Relaxed structures from a DFT study of these cases:
- an O vacancy with added H near the interface of Al2O3 on As-terminated In0.5Ga0.5As(001)
- an O vacancy near the interface of Al2O3 on As-terminated In0.5Ga0.5As(001)

They can include metastable forms and reference structures, such as a clean host or a free molecule. Learned potentials proposed many of the starting structures, and made any amorphous part.

A periodic cell (Al58As56Ga24H5In24O80, charge +1), relaxed in r2SCAN:
247
Lattice="11.849 0 0 0 11.7451 0 -0.5169 -0.4714 31.2563" pbc="T T T"
As 0.927 0.756 0.214
As 7.947 2.113 0.212
As 4.148 4.758 0.192
As 8.123 7.788 0.248
H 5.269 5.775 0.347
As 10.775 4.98 0.423
As 0.802 6.659 0.575
As 9.618 9.742 0.635
As 3.476 9.391 0.664
In 0.002 2.808 1.542
In 5.807 8.772 1.584
Ga 2.659 11.518 1.619
Ga 8.547 0.058 1.746
In 5.746 2.98 1.691
Ga 9.026 6.014 1.846
Ga 2.694 5.766 1.957
In 11.688 8.704 1.962
As 4.127 1.344 3.015
As 10.117 1.447 3.093
As 7.427 4.464 3.097
As 4.238 7.239 3.222
As 7.289 10.22 3.214
As 1.454 4.151 3.3
As 1.428 10.202 3.344
As 10.149 7.316 3.536
Ga 8.719 2.873 4.58
In 11.605 -0.058 4.693
In 5.681 -0.043 4.651
Ga 2.873 2.756 4.693
In 5.767 5.75 4.717
Ga 2.836 8.683 4.705
In 11.749 5.672 4.789
Ga 8.671 8.79 4.792
As 7.351 1.4 6.081
As 1.45 1.337 6.152
As 4.202 4.233 6.171
As 10.05 4.26 6.169
As 1.479 7.217 6.178
As 7.317 7.264 6.19
As 4.16 10.189 6.162
As 10.066 10.221 6.213
Ga 8.689 -0.056 7.616
In 11.695 2.809 7.625
Ga 2.82 5.727 7.613
Ga 8.702 5.778 7.623
In 11.688 8.687 7.632
Ga 2.784 11.614 7.645
In 5.79 2.795 7.663
In 5.739 8.73 7.674
As 4.169 1.325 9.117
As 10.08 1.354 9.085
As 1.435 4.295 9.085
As 7.354 4.313 9.112
As 4.152 7.195 9.085
As 10.069 7.227 9.101
As 1.433 10.148 9.115
As 7.358 10.211 9.104
Ga 2.798 2.82 10.544
Ga 8.74 2.837 10.539
In 5.771 -0.119 10.629
In 11.668 -0.121 10.564
In 5.72 5.749 10.594
In 11.644 5.721 10.565
Ga 2.784 8.631 10.56
Ga 8.712 8.727 10.571
As 1.403 1.393 12
As 7.386 1.419 12.038
As 1.383 7.18 12.026
As 7.324 7.24 12.019
As 4.196 10.056 12.01
As 10.093 4.222 12.066
As 4.139 4.253 12.073
As 10.096 10.172 12.061
Ga 2.8 -0.154 13.314
Ga 8.671 5.724 13.418
Ga 8.774 -0.016 13.495
Ga 2.687 5.677 13.503
In -0.176 8.658 13.529
In -0.149 2.794 13.613
In 5.804 2.848 13.57
In 5.763 8.637 13.614
As 4.146 1.247 14.799
As 1.446 10.249 14.838
As 9.983 7.142 14.896
As 7.431 10.264 14.903
As 4.022 7.111 14.965
As 7.329 4.423 15.068
As 10.146 1.337 15.152
As 1.407 4.244 15.161
Ga 8.8 8.783 16.34
Ga 2.855 8.851 16.304
In 5.633 -0.214 16.364
Ga 2.787 2.505 16.427
Ga 8.711 2.924 16.458
In 11.537 5.774 16.496
In -0.08 -0.242 16.629
In 5.534 5.707 16.604
As 0.767 7.961 17.527
As 6.59 7.97 17.532
H 8.431 0.307 17.71
As 7.33 1.349 17.741
As 2.135 0.564 17.804
As 4.563 3.481 17.796
As 4.685 9.61 17.896
As 10.66 9.457 17.959
As 9.982 4.482 18.238
H 1.098 7.673 18.98
Al 2.979 3.949 19.437
O 9.564 -0.278 19.739
O 1.376 4.646 19.748
Al -0.181 3.695 19.843
O 6.861 5.883 19.838
Al 6.905 7.816 19.921
O -0.007 1.903 19.969
Al 8.624 5.684 19.958
Al 1.578 1.006 20.102
Al 7.461 1.711 20.158
O 6.91 9.575 20.232
O 4.47 0.343 20.344
O 8.765 7.458 20.395
Al 10.384 1.008 20.484
O 9.125 2.293 20.519
Al 8.293 10.643 20.528
O 3.789 5.173 20.551
Al 5.571 10.787 20.586
Al 4.508 1.979 20.703
O 2.719 2.492 20.686
O 6.121 2.789 20.687
O 7.082 0.145 20.927
Al 5.452 5.724 20.877
Al 2.091 5.837 21.042
O 5.424 7.485 21.126
O 1.172 -0.18 21.311
O 2.585 7.496 21.515
O 11.133 3.81 21.571
O 8.74 4.927 21.586
O 0.353 6.348 21.621
Al 9.826 8.221 21.655
O -0.321 8.849 21.889
O 9.117 9.85 21.882
Al 9.334 3.292 22.002
Al 4.115 8.287 22.037
O 4.697 10.008 22.034
O 10.501 0.683 22.265
Al 6.183 3.306 22.444
O 6.234 5.114 22.407
Al 0.633 10.353 22.383
O 4.431 2.637 22.463
O 1.984 4.722 22.478
Al 1.004 7.769 22.543
Al 2.696 3.13 22.646
Al 0.18 4.912 22.616
O 7.797 2.535 22.65
Al 7.926 5.858 22.899
O 9.233 7.149 22.98
O 1.861 9.333 23.158
Al 9.745 10.836 23.203
Al 11.408 1.795 23.323
O 1.221 2.391 23.271
Al 4.834 10.988 23.567
O 10.105 2.955 23.667
O 5.91 0.74 23.763
O 4.037 7.701 23.795
O 11.407 10.702 23.836
O 8.495 0.008 24.018
Al 7.495 1.466 24.014
O 3.549 0.507 24.108
O 6.098 3.167 24.302
O 11.4 5.175 24.277
O 7.072 6.986 24.294
Al 4.641 1.944 24.402
O 8.316 4.824 24.362
O 6.162 9.992 24.366
O 9.062 9.401 24.534
O 3.215 3.209 24.559
H 2.868 6.28 24.574
Al 8.805 7.682 24.63
Al 2.642 8.731 24.642
Al 5.391 7.185 24.828
Al 9.955 4.266 24.876
O 3.827 10.008 24.884
O -0.014 1.363 25.006
Al 7.746 10.431 24.96
Al 6.656 4.663 25.069
Al 0.639 6.437 25.051
Al 1.529 2.362 25.18
O 5.044 5.474 25.269
O 2.404 5.796 25.286
Al -0.112 -0.318 25.405
Al 3.066 -0.259 25.687
Al 3.555 4.509 25.729
O 7.885 1.658 25.802
O 9.624 6.943 25.941
O 1.407 10.683 25.906
Al 5.38 9.877 26.012
O 1.044 3.651 26.229
O 2.446 1.286 26.302
O 4.911 2.019 26.254
O 5.328 8.116 26.33
O 2.231 8.323 26.317
O 9.861 3.428 26.425
O 10.317 0.01 26.471
Al 9.518 1.638 26.582
O 7.138 10.261 26.599
Al 6.542 2.356 26.739
O 6.819 4.122 26.719
O 0.342 6.72 26.796
O 4.455 11.136 26.887
Al 10.614 7.518 27.25
O 11.16 9.233 27.283
O 3.454 3.909 27.411
Al 1.132 9.594 27.361
Al 3.473 2.067 27.541
Al 1.997 7.018 27.661
Al 1.068 3.681 27.954
Al 5.154 7.621 28.047
Al 10.617 10.818 27.994
O 3.75 6.526 28.151
O 9.358 1.914 28.348
Al 9.661 3.689 28.255
Al 6.739 4.86 28.318
O 8.415 8.445 28.347
Al 7.697 10.006 28.272
O 0.468 11.16 28.333
O 6.882 2.035 28.405
O 6.539 6.588 28.432
O 1.853 2.174 28.623
O 11.318 4.055 28.68
O 8.448 4.91 28.746
O 1.607 5.351 28.678
O 1.749 8.516 28.689
O 9.046 11.108 28.727
Al 4.751 11.256 28.652
O 10.354 6.727 28.834
O 4.67 9.153 28.792
O 4.442 1.366 28.895
Al 3.607 4.901 28.958
O 6.542 11.168 29.008
Al 8.433 6.858 29.106
Al 7.984 0.812 29.193
O 5.39 4.108 29.16
O 2.968 11.07 29.167
Al 1.544 0.497 29.343
Al -0.236 5.617 29.539
Al 3.059 9.329 29.627
Al 5.665 2.378 29.694
H 9.58 9.442 30.474

A periodic cell (Al58As56Ga24H5In24O80, charge +1), relaxed in r2SCAN:
247
Lattice="11.849 0 0 0 11.7451 0 -0.5169 -0.4714 31.2563" pbc="T T T"
As 7.892 2.104 0.241
As 4.088 4.718 0.165
As 0.948 0.78 0.285
H 5.204 5.737 0.342
As 8.11 7.754 0.253
As 10.654 4.878 0.419
As 0.675 6.55 0.538
As 3.434 9.352 0.609
As 9.588 9.718 0.641
In 11.793 2.797 1.606
In 5.77 8.725 1.554
Ga 2.653 11.474 1.643
In 5.698 2.96 1.708
Ga 8.506 0.021 1.756
Ga 2.621 5.733 1.922
Ga 8.989 5.964 1.869
In 11.661 8.644 1.934
As 4.104 1.31 3.034
As 10.069 1.403 3.114
As 7.377 4.439 3.118
As 4.186 7.202 3.191
As 7.239 10.181 3.205
As 1.423 4.138 3.322
As 1.396 10.145 3.332
As 10.119 7.29 3.537
Ga 8.679 2.845 4.591
Ga 2.845 2.73 4.701
In 5.716 5.734 4.716
Ga 2.809 8.645 4.7
In 11.582 11.642 4.688
In 5.662 11.673 4.664
In 11.718 5.659 4.805
Ga 8.639 8.764 4.786
As 1.421 1.304 6.147
As 7.326 1.371 6.095
As 4.173 4.209 6.177
As 10.021 4.233 6.171
As 1.457 7.194 6.188
As 7.284 7.24 6.184
As 4.132 10.157 6.158
As 10.037 10.19 6.212
Ga 8.673 -0.081 7.62
In 11.673 2.784 7.621
Ga 2.797 5.703 7.621
Ga 8.675 5.757 7.619
In 11.666 8.666 7.636
Ga 2.763 11.588 7.642
In 5.767 2.776 7.668
In 5.717 8.709 7.675
As 4.149 1.3 9.114
As 10.065 1.331 9.086
As 1.414 4.269 9.085
As 7.335 4.293 9.112
As 4.135 7.173 9.086
As 10.047 7.203 9.098
As 1.414 10.127 9.116
As 7.341 10.188 9.104
Ga 2.784 2.8 10.544
Ga 8.728 2.82 10.535
In 5.758 -0.135 10.626
In 11.659 -0.137 10.566
In 5.707 5.734 10.596
In 11.629 5.704 10.562
Ga 2.772 8.612 10.558
Ga 8.698 8.707 10.57
As 1.396 1.374 12.002
As 7.375 1.404 12.032
As 1.372 7.163 12.021
As 7.314 7.223 12.02
As 4.186 10.038 12.006
As 4.131 4.234 12.071
As 10.085 4.201 12.062
As 10.087 10.155 12.057
Ga 2.798 -0.169 13.314
Ga 8.668 5.707 13.412
Ga 8.771 -0.026 13.486
Ga 2.682 5.663 13.497
In -0.177 8.648 13.526
In -0.152 2.782 13.612
In 5.801 2.834 13.569
In 5.758 8.629 13.613
As 4.147 1.231 14.798
As 1.443 10.24 14.839
As 9.984 7.125 14.885
As 7.43 10.261 14.895
As 4.016 7.101 14.957
As 10.145 1.323 15.149
As 7.333 4.409 15.063
As 1.409 4.23 15.155
Ga 2.858 8.844 16.3
Ga 8.804 8.772 16.318
In 5.642 -0.217 16.368
Ga 2.794 2.495 16.425
Ga 8.719 2.913 16.455
In 11.547 5.767 16.486
In -0.078 -0.248 16.633
In 5.534 5.695 16.589
As 0.767 7.954 17.52
As 6.6 7.959 17.495
H 8.443 0.309 17.726
As 2.138 0.559 17.81
As 7.339 1.35 17.755
As 4.585 3.471 17.774
As 10.656 9.446 17.943
As 4.697 9.596 17.888
As 10.015 4.47 18.236
H 1.089 7.659 18.973
Al 3.018 3.941 19.43
O 9.617 -0.263 19.73
O 1.42 4.649 19.752
O 6.923 5.858 19.794
Al -0.148 3.715 19.852
Al 6.966 7.82 19.87
O 0.02 1.925 19.986
Al 8.675 5.677 19.955
Al 1.602 1.029 20.109
Al 7.487 1.728 20.173
O 6.966 9.591 20.175
O 4.522 0.361 20.329
O 8.806 7.457 20.379
Al 10.417 1.019 20.495
O 9.154 2.3 20.548
O 3.845 5.166 20.53
Al 8.343 10.651 20.506
Al 5.63 10.807 20.556
Al 4.527 1.983 20.738
O 2.752 2.5 20.687
O 6.138 2.793 20.712
Al 5.515 5.715 20.834
O 7.133 0.151 20.928
Al 2.157 5.843 21.025
O 5.496 7.486 21.028
O 1.184 -0.141 21.331
O 2.649 7.522 21.424
O 11.163 3.84 21.577
O 8.781 4.942 21.595
O 0.413 6.351 21.613
Al 9.857 8.226 21.641
O -0.285 8.847 21.839
Al 4.206 8.302 21.918
O 9.148 9.854 21.869
Al 9.371 3.311 22.024
O 4.756 10.028 21.987
O 10.538 0.66 22.275
O 6.27 5.129 22.39
Al 1.077 7.795 22.447
Al 0.631 10.363 22.366
O 4.44 2.663 22.495
Al 6.203 3.329 22.463
O 2.056 4.781 22.493
Al 0.242 4.916 22.625
O 7.825 2.571 22.674
Al 2.725 3.183 22.688
Al 7.963 5.87 22.905
O 9.27 7.173 22.982
O 1.909 9.357 23.068
Al 9.747 10.832 23.21
Al 11.455 1.782 23.309
O 1.213 2.503 23.267
Al 4.83 11.006 23.537
O 4.19 7.731 23.643
O 5.9 0.769 23.742
O 10.165 2.955 23.692
O 11.402 10.605 23.847
O 8.509 0.046 24.011
Al 7.487 1.49 24.018
O 3.534 0.518 24.116
O 6.112 3.178 24.321
O -0.397 5.231 24.283
O 7.098 6.994 24.257
O 6.178 10.042 24.35
Al 4.633 1.961 24.422
O 8.355 4.836 24.375
Al 2.761 8.587 24.424
O 9.052 9.44 24.522
O 3.202 3.256 24.608
Al 8.794 7.719 24.617
Al 5.415 7.183 24.784
O 3.81 9.99 24.818
O 0.121 1.207 24.899
Al 10.013 4.282 24.889
Al 0.788 6.434 25.04
Al 7.754 10.484 24.961
Al 6.682 4.677 25.081
Al 1.537 2.326 25.186
O 5.063 5.494 25.257
Al -0.12 11.335 25.417
Al 3.033 -0.31 25.675
Al 3.525 4.627 25.741
O 7.859 1.663 25.813
O 2.288 5.814 25.811
O 9.539 7.039 25.99
Al 5.416 9.883 25.975
O 1.37 10.573 26.067
O 2.725 8.174 26.184
O 2.437 1.235 26.318
O 4.904 1.974 26.261
O 0.866 3.494 26.254
O 5.418 8.122 26.301
O 9.836 3.463 26.447
O 10.318 0.097 26.471
Al 9.475 1.694 26.597
O 7.14 10.316 26.598
Al 6.516 2.365 26.742
O 6.81 4.124 26.731
O 0.332 7.053 26.671
H 3.176 8.871 26.67
O 4.411 11.064 26.867
Al 10.581 7.642 27.233
O 3.441 3.886 27.408
Al 2.059 6.868 27.415
O 11.034 9.385 27.43
Al 3.453 2.062 27.528
Al 0.935 9.813 27.657
Al 1.041 3.668 27.948
Al 5.193 7.595 28.02
Al 10.505 10.996 28.052
O 3.799 6.5 28.176
Al 9.665 3.708 28.297
Al 6.752 4.846 28.335
Al 7.632 10.034 28.292
O 9.327 1.937 28.369
O 6.836 2.053 28.416
O 6.568 6.575 28.426
O 8.354 8.486 28.4
O 0.342 -0.428 28.479
O 1.816 8.531 28.478
O 1.537 5.404 28.579
Al 4.697 11.25 28.631
O 1.853 2.197 28.652
O 11.314 4.074 28.722
O 4.658 9.132 28.736
O 8.455 4.924 28.761
O 10.366 6.767 28.783
O 8.945 11.168 28.767
O 4.398 1.345 28.896
Al 3.654 4.88 28.94
O 6.463 11.179 29.018
Al 8.425 6.87 29.089
O 2.891 11.04 29.122
Al 7.911 0.85 29.225
O 5.391 4.107 29.174
Al 1.553 0.574 29.435
Al -0.167 5.694 29.432
Al 3.059 9.279 29.569
Al 5.612 2.37 29.712
H 9.537 9.428 30.476

A periodic cell (Al58As56Ga24H5In24O80, charge +1), relaxed in r2SCAN:
247
Lattice="11.849 0 0 0 11.7451 0 -0.5169 -0.4714 31.2563" pbc="T T T"
As 0.907 0.724 0.212
As 7.963 2.075 0.235
As 8.094 7.772 0.249
As 4.148 4.687 0.255
As 10.764 4.961 0.446
H 5.262 5.711 0.414
As 0.795 6.643 0.593
As 3.413 9.31 0.571
As 9.598 9.72 0.635
In -0.005 2.777 1.546
In 5.75 8.75 1.551
Ga 2.633 11.442 1.585
In 5.741 2.922 1.726
Ga 8.535 0.021 1.764
Ga 9.003 5.992 1.848
Ga 2.675 5.736 1.978
In 11.664 8.677 1.969
As 4.099 1.285 3.008
As 10.108 1.417 3.101
As 7.418 4.431 3.105
As 4.22 7.22 3.223
As 7.246 10.185 3.201
As 1.432 4.121 3.313
As 1.419 10.165 3.343
As 10.121 7.294 3.54
Ga 8.711 2.845 4.587
Ga 2.861 2.718 4.687
In 5.754 5.727 4.712
Ga 2.821 8.654 4.713
In 5.66 11.673 4.655
In 11.601 11.66 4.691
In 11.727 5.651 4.791
Ga 8.64 8.769 4.786
As 7.336 1.373 6.079
As 1.438 1.31 6.156
As 4.188 4.206 6.161
As 10.035 4.236 6.176
As 1.461 7.19 6.18
As 7.3 7.24 6.191
As 4.144 10.161 6.169
As 10.048 10.197 6.202
Ga 8.678 -0.079 7.61
In 11.685 2.787 7.624
Ga 2.807 5.699 7.608
Ga 8.687 5.757 7.623
In 11.67 8.666 7.627
Ga 2.772 11.59 7.649
In 5.777 2.774 7.658
In 5.725 8.706 7.677
As 4.158 1.305 9.115
As 10.067 1.332 9.08
As 1.424 4.273 9.085
As 7.339 4.292 9.11
As 4.137 7.169 9.081
As 10.056 7.207 9.1
As 1.416 10.125 9.113
As 7.348 10.19 9.101
Ga 2.788 2.801 10.543
Ga 8.729 2.818 10.532
In 5.762 -0.137 10.624
In 11.657 -0.139 10.559
In 5.708 5.731 10.592
In 11.635 5.704 10.561
Ga 2.772 8.608 10.553
Ga 8.701 8.709 10.569
As 1.392 1.373 11.997
As 7.376 1.404 12.033
As 1.372 7.164 12.024
As 7.312 7.223 12.015
As 4.185 10.035 12
As 4.129 4.237 12.072
As 10.083 4.203 12.059
As 10.087 10.157 12.058
Ga 2.791 -0.175 13.303
Ga 8.663 5.707 13.409
Ga 8.768 -0.027 13.488
Ga 2.679 5.664 13.5
In -0.181 8.647 13.525
In -0.159 2.779 13.607
In 5.797 2.834 13.566
In 5.754 8.624 13.609
As 4.138 1.226 14.785
As 1.439 10.239 14.838
As 9.976 7.128 14.884
As 7.424 10.256 14.894
As 4.013 7.1 14.962
As 7.321 4.413 15.061
As 10.139 1.325 15.153
As 1.397 4.229 15.153
Ga 2.85 8.841 16.301
Ga 8.796 8.771 16.322
In 5.63 -0.221 16.356
Ga 2.78 2.487 16.409
Ga 8.702 2.916 16.451
In 11.533 5.767 16.485
In -0.084 -0.251 16.632
In 5.522 5.691 16.599
As 0.759 7.951 17.521
As 6.589 7.961 17.506
H 8.423 0.311 17.723
As 7.317 1.35 17.741
As 2.136 0.554 17.808
As 4.562 3.453 17.765
As 10.649 9.444 17.948
As 4.686 9.602 17.89
As 9.978 4.491 18.237
H 1.083 7.655 18.975
Al 2.987 3.942 19.411
O 9.587 -0.267 19.724
Al -0.192 3.715 19.84
O 1.385 4.635 19.756
O 6.891 5.876 19.801
O -0.011 1.921 19.943
Al 6.931 7.829 19.886
Al 8.641 5.684 19.971
Al 1.578 1.04 20.096
Al 7.443 1.732 20.156
O 6.938 9.595 20.193
O 4.495 0.372 20.329
O 3.824 5.205 20.441
O 8.765 7.458 20.425
Al 10.377 1.035 20.465
O 9.107 2.311 20.517
Al 8.316 10.655 20.512
Al 5.598 10.814 20.555
Al 4.495 1.995 20.735
O 2.721 2.513 20.708
O 6.104 2.807 20.698
Al 5.474 5.735 20.823
O 7.104 0.157 20.924
Al 2.146 5.868 20.991
O 5.453 7.503 21.047
O 1.161 -0.105 21.348
O 2.604 7.542 21.404
O 11.12 3.782 21.572
O 8.736 4.947 21.613
O 0.408 6.25 21.676
Al 9.834 8.221 21.666
O -0.302 8.805 21.832
Al 4.147 8.324 21.923
O 9.137 9.857 21.872
Al 9.329 3.308 22.005
O 4.722 10.049 21.995
O 10.513 0.704 22.246
Al 0.609 10.346 22.326
Al 6.183 3.344 22.449
O 6.222 5.145 22.382
O 4.432 2.674 22.498
O 2.224 4.884 22.485
Al 1.036 7.73 22.484
Al 0.382 4.727 22.643
O 7.787 2.564 22.653
Al 2.756 3.258 22.711
Al 7.905 5.891 22.912
O 9.296 7.143 23.028
O 1.887 9.353 23.021
Al 11.434 1.878 23.224
O 1.048 2.924 23.238
Al 9.738 10.851 23.201
Al 4.838 11.036 23.54
O 10.063 2.9 23.714
O 4.118 7.794 23.675
O 5.901 0.769 23.758
O 11.395 10.635 23.802
H 10.836 6.105 23.915
O 8.486 0.031 24.005
Al 7.49 1.488 24.013
O 3.52 0.583 24.096
O 11.173 5.208 24.117
O 7.066 7.063 24.232
O 6.093 3.176 24.307
Al 4.643 1.981 24.432
O 8.258 4.842 24.384
Al 2.763 8.796 24.422
O 6.149 10.023 24.353
O 9.048 9.435 24.523
O 3.181 3.307 24.62
Al 8.77 7.726 24.648
O 0.271 1.274 24.729
Al 5.37 7.199 24.773
Al 9.852 4.209 24.896
O 3.83 10.087 24.853
Al 7.727 10.456 24.943
Al 6.626 4.644 25.11
Al 1.556 2.432 25.239
Al -0.054 -0.302 25.315
O 5.063 5.5 25.251
Al 1.085 6.881 25.28
Al 3.065 -0.2 25.696
O 7.87 1.642 25.816
Al 3.542 4.651 25.819
O 1.891 8.414 25.875
O 2.468 5.977 26.013
O 9.559 6.965 25.961
Al 5.371 9.879 26.002
O 1.423 10.799 25.957
O 2.484 1.349 26.326
O 4.929 1.991 26.261
O 0.891 3.586 26.306
O 5.243 8.108 26.302
O 10.443 0.142 26.424
O 9.809 3.426 26.459
Al 9.482 1.647 26.623
O 7.132 10.228 26.583
Al 6.538 2.331 26.773
O 6.795 4.099 26.751
O 0.296 6.792 26.912
O 4.455 11.133 26.889
O 11.113 9.267 27.212
Al 1.096 9.52 27.219
Al 10.553 7.54 27.279
O 3.506 3.884 27.466
Al 3.502 2.068 27.583
Al 2.035 6.727 27.694
Al 10.664 10.86 27.941
Al 1.04 3.619 28.024
Al 5.166 7.592 28.048
Al 7.722 9.988 28.246
Al 9.647 3.674 28.304
Al 6.746 4.845 28.347
O 3.816 6.476 28.349
O 8.45 8.435 28.341
O 9.366 1.9 28.386
O 6.906 2.015 28.429
O 6.578 6.58 28.393
O 1.933 8.456 28.412
O 0.497 11.086 28.37
O 9.07 11.114 28.635
O 1.869 2.131 28.669
O 11.293 4.027 28.736
Al 4.782 11.238 28.656
O 8.442 4.885 28.786
O 1.602 5.256 28.763
O 4.743 9.154 28.768
O 4.48 1.349 28.916
O 10.318 6.717 28.868
O 6.582 11.154 29.003
Al 3.678 4.824 29.05
Al 8.425 6.85 29.117
Al 8 0.779 29.207
O 5.439 4.081 29.237
O 3.015 11.048 29.19
Al 1.566 0.434 29.354
Al 3.092 9.281 29.526
Al -0.274 5.601 29.565
Al 5.705 2.342 29.736
H 9.549 9.442 30.472

A periodic cell (Al58As56Ga24H5In24O80, charge +3), relaxed in HSE06:
247
Lattice="11.849 0 0 0 11.7451 0 -0.5169 -0.4714 31.2563" pbc="T T T"
As 0.932 0.739 0.258
As 7.911 2.111 0.285
As 4.174 4.61 0.25
As 0.632 6.476 0.253
As 8.019 7.789 0.327
As 3.358 9.218 0.441
As 10.679 4.728 0.48
H 5.276 5.637 0.451
As 9.572 9.688 0.666
In 5.644 8.725 1.595
Ga 2.618 11.343 1.584
In 0.012 2.679 1.705
Ga 8.499 -0.004 1.784
In 5.665 2.881 1.785
Ga 2.581 5.706 1.802
Ga 8.904 5.905 1.829
In 11.68 8.497 1.824
As 4.061 1.21 3.015
As 10.066 1.357 3.142
As 7.36 4.377 3.125
As 4.12 7.158 3.162
As 7.189 10.163 3.186
As 1.419 4.168 3.303
As 1.353 10.043 3.266
As 10.113 7.216 3.459
Ga 8.686 2.822 4.62
Ga 2.836 2.702 4.67
In 5.696 5.719 4.689
Ga 2.78 8.612 4.694
Ga 8.632 8.718 4.731
In 5.637 11.648 4.682
In 11.597 11.574 4.67
In 11.696 5.644 4.814
As 1.405 1.28 6.113
As 7.31 1.351 6.09
As 4.167 4.187 6.147
As 7.27 7.221 6.149
As 4.111 10.126 6.15
As 10.022 4.216 6.182
As 1.433 7.176 6.188
As 10.028 10.144 6.174
Ga 8.674 -0.106 7.599
In 11.681 2.763 7.616
Ga 2.793 5.687 7.61
Ga 8.666 5.753 7.611
In 11.655 8.659 7.636
Ga 2.759 11.585 7.631
In 5.764 2.776 7.657
In 5.718 8.696 7.657
As 4.148 1.306 9.101
As 10.067 1.317 9.068
As 1.41 4.261 9.077
As 7.324 4.296 9.102
As 4.136 7.17 9.07
As 10.041 7.202 9.092
As 1.402 10.132 9.103
As 7.334 10.179 9.088
Ga 2.795 2.812 10.543
Ga 8.734 2.824 10.514
In 11.638 5.715 10.549
Ga 2.776 8.627 10.542
In 5.763 -0.124 10.604
In 11.667 -0.124 10.562
In 5.711 5.747 10.586
Ga 8.7 8.715 10.565
As 1.404 1.387 12.002
As 7.372 1.42 12.015
As 10.094 4.215 12.046
As 1.373 7.185 12.012
As 7.307 7.241 12.017
As 4.193 10.061 11.996
As 4.14 4.262 12.073
As 10.097 10.169 12.051
Ga 2.823 -0.138 13.318
Ga 8.679 5.729 13.391
Ga 8.78 0 13.461
Ga 2.695 5.707 13.495
In -0.157 8.68 13.52
In -0.13 2.816 13.592
In 5.817 2.863 13.553
In 5.76 8.661 13.6
As 4.168 1.282 14.812
As 9.997 7.157 14.87
As 1.459 10.275 14.852
As 7.429 10.296 14.88
As 4.025 7.156 14.98
As 10.167 1.355 15.12
As 1.421 4.273 15.148
As 7.343 4.443 15.057
Ga 8.823 8.82 16.28
Ga 2.862 8.895 16.335
In 5.69 -0.147 16.359
Ga 2.807 2.561 16.426
Ga 8.756 2.949 16.417
In 11.563 5.812 16.461
In -0.065 -0.191 16.611
In 5.555 5.74 16.573
As 0.737 8.021 17.519
As 6.608 8.014 17.475
H 8.509 0.354 17.75
As 2.143 0.629 17.805
As 7.407 1.399 17.759
As 4.619 3.519 17.797
As 10.644 9.514 17.908
As 4.758 9.674 17.908
As 10.081 4.489 18.233
H 1.024 7.691 18.983
Al 3.064 4.035 19.443
O 6.96 5.882 19.749
O 9.674 -0.261 19.83
O 1.49 4.785 19.812
Al 7 7.859 19.829
Al -0.07 3.819 19.883
Al 8.709 5.714 19.897
Al 1.693 1.086 20.12
O 0.108 2.025 20.09
O 7.006 9.625 20.149
Al 7.55 1.766 20.172
O 8.816 7.494 20.343
O 4.495 0.417 20.375
Al 5.613 10.836 20.375
Al 10.525 1.034 20.507
Al 8.339 10.708 20.549
O 9.247 2.29 20.591
O 3.909 5.224 20.594
Al 4.575 2.051 20.715
O 2.811 2.616 20.72
O 6.195 2.825 20.731
Al 5.599 5.72 20.827
O 7.108 0.192 20.865
Al 2.267 5.934 21.067
O 5.598 7.49 21.063
O 2.748 7.708 21.136
O 1.36 -0.149 21.298
O 11.229 4.11 21.566
O 8.793 5.002 21.553
Al 9.781 8.302 21.594
O 11.434 9.109 21.553
O 0.565 6.603 21.721
Al 1.119 8.247 21.681
Al 4.295 8.356 21.841
O 4.815 10.062 21.922
Al 9.426 3.4 21.968
O 9.028 9.871 21.971
O 10.892 0.542 22.24
Al 0.333 10.677 22.333
O 6.312 5.121 22.386
O 4.481 2.672 22.533
Al 6.261 3.32 22.483
Al 2.791 3.293 22.648
O 2.111 4.917 22.559
O 7.903 2.61 22.687
Al 0.302 5.132 22.67
Al 7.969 5.895 22.867
O 9.281 7.237 22.979
O 1.667 9.36 22.955
Al -0.28 1.828 23.262
O 1.315 2.577 23.272
Al 4.955 11.131 23.366
O 10.249 2.96 23.525
Al 9.537 10.602 23.472
O 4.053 7.74 23.562
O 5.976 0.825 23.672
O 11.229 10.565 23.993
O 8.39 0.007 24.093
Al 7.548 1.576 24.08
O 3.644 0.31 24.172
O 7.055 7.003 24.201
O 6.212 3.153 24.349
Al 2.534 8.541 24.271
Al 4.666 1.924 24.427
O 8.416 4.896 24.356
O -0.317 5.212 24.37
O 5.851 10.053 24.458
O 3.269 3.3 24.632
Al 8.716 7.689 24.622
H 0.309 7.937 24.584
O 8.754 9.424 24.616
Al 5.341 7.152 24.692
Al 10.042 4.197 24.798
O 1.13 7.493 24.821
O 0.184 1.297 24.879
Al 7.454 10.511 25.032
Al 6.755 4.675 25.09
Al 1.597 2.445 25.162
O 5.126 5.455 25.175
O 3.39 9.618 25.302
Al -0.194 -0.268 25.47
Al 0.806 5.716 25.743
Al 2.946 11.356 25.722
Al 3.67 4.62 25.824
O 7.938 1.693 25.892
O 9.575 7.2 26
O 2.583 5.988 26.074
Al 5.095 9.745 26.108
O 1.223 10.637 26.105
O 2.461 1.291 26.222
O 4.984 1.916 26.226
O 1.083 3.826 26.246
O 10.08 3.376 26.266
O 5.292 7.961 26.263
O 10.395 0.257 26.632
O 6.921 10.216 26.659
Al 9.523 1.868 26.805
Al 6.563 2.37 26.759
O 6.857 4.136 26.75
O 4.354 11.171 26.882
O 3.679 3.816 27.412
O 0.398 6.459 27.352
Al 3.538 2.02 27.462
Al 9.872 7.972 27.502
O 10.96 9.384 27.516
Al 0.89 9.737 27.613
Al 2.212 6.645 27.781
Al 5.26 7.513 28.004
Al 1.059 3.614 28.067
Al 10.544 11.058 28.148
O 2.018 8.487 28.176
O 8.335 8.493 28.347
Al 7.543 10.065 28.302
O 6.873 2.034 28.429
Al 6.821 4.766 28.388
O 3.918 6.452 28.417
O 6.654 6.522 28.396
Al 4.73 -0.406 28.619
O 9.387 2.006 28.611
O 1.846 2.096 28.566
O 4.803 9.119 28.6
O 0.408 11.19 28.568
O 11.309 4.122 28.711
O 8.91 11.166 28.728
O 1.898 5.072 28.764
O 10.08 6.827 28.841
O 4.421 1.385 28.903
Al 3.732 4.734 29.041
Al -0.266 5.879 28.989
O 8.404 4.841 29.081
O 6.455 11.212 29.093
O 2.99 11.019 29.155
Al 7.923 0.847 29.297
O 5.473 4.08 29.264
Al 8.289 6.807 29.285
Al 9.699 3.632 29.362
Al 3.194 9.244 29.424
Al 1.618 0.504 29.453
Al 5.665 2.35 29.756
H 9.438 9.419 30.477
